Simulation summary

Compound, Space group, Functional, Formation energy with respect to competing phases [meV atom⁻¹]
Y4ZrN3Cl4, No. 166, r²SCAN+D4, 31